Calculated properties

Crystal, Symmetry, Functional, ρλ along the worst axis [×10⁻¹⁶ Ω m²]
Li4Au2InAl, "P-4m2, #115", DFT-r2SCAN, 10.9
CaVB4, "P6/mmm, #191", DFT-r2SCAN, 24.6
Ac2Al2Ge, Cmcm, DFT-r2SCAN, 194
Hf2TiRh4As4, "Pm, #6", DFT-r2SCAN, 47.6